Calculated properties

nickel monosilicide (Pnma, No. 62), Rh diffusing by the vacancy mechanism, starting pair Rh_Si–V_Si, lowest pair with Rh at Ni's site, cell axes with b < a < c
functional: RPBE on r2SCAN geometries
remark: not checked against measurements; may not be converged with the cell's size; the host rearranges differently round the pair and the lone vacancy
Eb(solute–vacancy), with Eb > 0 for attraction: 0.55 eV

IrAl (Pm-3m, No. 221), Cu diffusing by the vacancy mechanism, Al-site substitutional–vacancy pair, vacancy also on the Al site
functional: RPBE on r2SCAN geometries
remark: not checked against measurements; may not be converged with the cell's size
Eb(solute–vacancy), with Eb > 0 for attraction: -0.24 eV